At the DFT (r2SCAN) level, Cr<sub>7</sub>MgO<sub>12</sub> (Im-3) shows a net magnetic moment μ of 1.00 Bohr magnetons per atom.